1. baddeleyite (zirconium(IV) oxide), vacancy on the O sublattice next to a Sr substitutional on Zr, charge -1, spin 1/2, on the O site with 3 Zr at a mean 2.09 Å, about C1 symmetry, nucleus: O with 4 Zr at 2.17 to 2.30 Å, 2.18 Å from the atom with the most spin: r²SCAN on HSE06 geometries ¹⁷O quadrupolar coupling constant CQ -0.92 MHz, site spin magnetisation (Voronoi-cell integration) 0.018 electrons